Computed values

Q: What does DFT-LDA give for neutral V<sub>Sn</sub> (site 2 of 3) in Sn<sub>4</sub>Au<sub>3</sub>Ba<sub>2</sub>Ge in P-4m2 (supercell of 30 atoms)?
A: The density of states within about 0.4 eV of the Fermi level is 0.405 states/eV per atom.

Q: What does OFR2 give for Mn<sub>13</sub>Si<sub>3</sub> in Pm-3m?
A: The density of states within about 0.4 eV of the Fermi level is 0.960 states/eV per atom, the spin polarisation near the Fermi level is 46.57 % and the largest spin moment on one atom is 2.249 μB.

Q: What does DFT-LDA give for a neutral Zn vacancy in Zr3IrRhAuZn3 in P3 (27-atom cell)?
A: The density of states within about 0.4 eV of the Fermi level is 0.609 states/eV per atom.

Q: What does TM give for HfZrS<sub>3</sub>Te in Cm?
A: The density of states within about 0.4 eV of the Fermi level is 0.187 states/eV per atom.

Q: What does DFT (PBEsol) give for Hf<sub>Pu</sub> in Ru<sub>2</sub>PuSi<sub>2</sub> in I4/mmm (substituted fraction x = 1/5)?
A: The density of states within about 0.4 eV of the Fermi level is 1.472 states/eV per atom, the spin polarisation near the Fermi level is 63.23 %, the net spin moment of the cell is 19.94 μB and the largest spin moment on one atom is 4.775 μB.

Q: What does DFT (PBEsol) give for a neutral Ca vacancy in Ca2Ir3Si in R-3m (24-atom cell)?
A: The density of states within about 0.4 eV of the Fermi level is 0.792 states/eV per atom.

Task: estimate the BEEF-vdW result for TiRuGe in Pnma.
Answer: density of states within about 0.4 eV of the Fermi level 0.603 states/eV per atom

Task: estimate the DFT-LDA result for Pd<sub>6</sub>Ca<sub>2</sub>As<sub>3</sub> in P31m.
Answer: density of states within about 0.4 eV of the Fermi level 0.369 states/eV per atom

Q: What does rVV10 give for neutral Pt<sub>Se</sub> (site 1 of 4) in Pt<sub>3</sub>SnSe<sub>8</sub> in P-3m1 (supercell of 36 atoms)?
A: The density of states within about 0.4 eV of the Fermi level is 0.208 states/eV per atom.

Q: What does rev-vdW-DF2 give for neutral V<sub>Pd</sub> in Ga<sub>6</sub>PdPtBa<sub>2</sub> in R-3m (supercell of 40 atoms)?
A: The density of states within about 0.4 eV of the Fermi level is 0.357 states/eV per atom.

Q: What does DFT-LDA give for Hf5AgSn3 in P63/mcm?
A: The density of states within about 0.4 eV of the Fermi level is 0.709 states/eV per atom.

Task: estimate the r2SCAN-L result for neutral V<sub>Pd</sub> (site 4 of 5) in Pd<sub>14</sub>TiZr in P4/mmm (supercell of 32 atoms).
Answer: density of states within about 0.4 eV of the Fermi level 0.908 states/eV per atom

Task: estimate the r2SCAN+SOC result for Bi<sub>Sb</sub> in PdHfSb in Pnma (substituted fraction x = 1/8).
Answer: density of states within about 0.4 eV of the Fermi level 0.378 states/eV per atom

Task: estimate the DFT (PBEsol) result for neutral V<sub>Y</sub> (site 2 of 2) in Al<sub>5</sub>Y<sub>4</sub>La in P4/mmm (supercell of 40 atoms).
Answer: density of states within about 0.4 eV of the Fermi level 0.570 states/eV per atom

Task: estimate the r2SCAN meta-GGA result for NbZr<sub>5</sub>B<sub>3</sub>C<sub>2</sub> in C2/m.
Answer: density of states within about 0.4 eV of the Fermi level 0.353 states/eV per atom and energy of mixing from Zr5NbC5 and Zr5NbB5 in the C2/m structure -35.65 meV/atom

Task: estimate the HSE06 hybrid DFT result for Pd<sub>3</sub>PtSb in C2/m.
Answer: density of states within about 0.4 eV of the Fermi level 0.409 states/eV per atom